{"compound": "InAlBP3(110)", "space_group": "Pmn21, No. 31", "system": "10.5 Å film", "method": "hybrid DFT (HSE06)", "calculated E_gap [eV]": 1.1}
{"compound": "KNaPH", "space_group": "P3m1, No. 156", "method": "DFT (PBEsol)", "atomic volume [Å^3/atom]": 22}
{"compound": "ordered TaMoS2.5Se1.5", "space_group": "P3m1, No. 156", "system": "neutral Se vacancy (site 2 of 3), 48-atom cell", "method": "DFT-LDA", "remark": "doubtful: the cells may differ in a second way, such as a distortion that only some of them made, so their differences needn't come from the stated change", "density of electronic states g(E) within roughly 0.4 eV on either side of the Fermi level [states/eV per atom]": 0.429}
{"compound": "Sn2InSbTe5", "space_group": "Cmc21", "system": "sheet, 1 layer", "method": "hybrid DFT (HSE06)", "conduction band minimum below the vacuum level [eV]": 3.9}
{"compound": "Ca4MgAg", "space_group": "P4/mmm", "method": "r2SCAN+rVV10", "density of electronic states g(E) within roughly 0.4 eV on either side of the Fermi level [states/eV per atom]": 0.842}
{"compound": "HfPdSi", "space_group": "P21/m, No. 11", "system": "substitutional Ga impurity at the Si site (next to 4 Hf and 5 Pd), 1 in 12", "method": "DFT (r2SCAN)", "unit cell dimension a [Å]": 6.587, "length of lattice vector b [Å]": 3.898, "unit cell dimension c [Å]": 11.29, "average distance from the impurity site to the 9 nearest atoms [Å]": 2.656, "volumetric strain based on volume per atom [%]": 0.392}
{"compound": "Ti4SnTe8", "space_group": "R-3m, No. 166", "system": "neutral Ti vacancy (site 2 of 2), 26-atom cell", "method": "r2SCAN+D3(BJ)", "remark": "doubtful", "M_tot per cell [μ_B]": 0.370, "largest atomic spin magnetic moment [μ_B]": 0.605}
{"compound": "ordered ZrPtS0.5Se3.5", "space_group": "P3m1, No. 156", "system": "substitutional Sb impurity at the Se site (site 3 of 7), 1 in 21", "method": "r2SCAN+D3(BJ)", "unit cell dimension a [Å]": 3.728, "unit cell dimension c [Å]": 22.53, "average distance from the impurity site to the 3 nearest atoms [Å]": 2.877, "volumetric strain based on volume per atom [%]": -0.522}
{"compound": "ordered AlP0.25Sb0.75", "space_group": "R3m, No. 160", "system": "neutral P vacancy, 32-atom cell, from the pure elements", "method": "DFT-LDA", "energy of formation [eV]": 3.3}
{"compound": "La3Rh7Au2", "space_group": "C2/m", "system": "neutral La-on-Rh antisite (6-fold site), 36-atom cell", "method": "DFT (r2SCAN)", "density of electronic states g(E) within roughly 0.4 eV on either side of the Fermi level [states/eV per atom]": 0.686}
{"compound": "Sc4FeGa", "space_group": "C2/c, No. 15", "method": "DFT (PBEsol)", "density of electronic states g(E) within roughly 0.4 eV on either side of the Fermi level [states/eV per atom]": 1.004}
{"compound": "Ti2V2CrC5", "space_group": "R3m, No. 160", "system": "neutral C vacancy (next to 3 Cr and 3 Ti), 40-atom cell, from the pure elements", "method": "DFT (r2SCAN)", "remark": "doubtful", "energy of formation [eV]": 0.5}
{"compound": "ordered Cs0.5Rb0.5Na2As0.5P0.5", "space_group": "C2, No. 5", "method": "DFT (r2SCAN)", "remark": "doubtful", "direction-averaged hole mass mh (harmonic mean) [m₀]": 1.202}
{"compound": "YScAl2", "space_group": "P4/mmm, No. 123", "method": "DFT (r2SCAN)", "bulk modulus B [GPa]": 72}
{"compound": "Hf2Ni3CuAl2", "space_group": "P3m1", "system": "(11-20) surface, 4.1 Å film", "method": "DFT-LDA", "remark": "doubtful: it includes the strain energy of another functional's geometry", "surface energy [J/m2]": 2.5}
{"compound": "Ge2Si3C3", "space_group": "Pm", "system": "N substituting for C (site 1 of 3), 1 in 12", "method": "hybrid DFT (HSE06)", "density of electronic states g(E) within roughly 0.4 eV on either side of the Fermi level [states/eV per atom]": 0.142}